We ran GGA-PBEsol on Sc2YN3 in I4/mmm and found that its K0 is 191 GPa.
When In6Ga2Se5S3 in P3m1, no. 156 is calculated with PBE+D3(BJ), the harmonic average of the effective mass of holes over crystal directions is 0.179 mₑ.
We ran GGA-PBEsol on Au in Fm-3m, no. 225 and found that its K0 is 175 GPa. Experiment gives Au (Fm-3m) a bulk modulus of 171 GPa (fcc, 298 K, from elastic constants).
When wurtzite GaN (biaxially strained by -0.5% in the (0001) plane) is calculated with rSCAN, the calculated bandgap is 2.35 eV. Experiment gives unstrained GaN (wurtzite, P63mc) a band gap of 3.39 eV (298 K).
We ran rSCAN on a sheet of SnHfS4 and found that its calculated Eg^dir is 1.434 eV.
We ran LDA on ScPb2TaO6 in Pmm2 and found that its calculated bandgap is 2.41 eV.
We ran GGA-PBE on RuCoNi2 in F-43m and found that its magnetization M is 0.93 μB per atom.
When a sheet of SnS2 is calculated with HSE06@PBE, the calculated Eg^dir is 2.622 eV.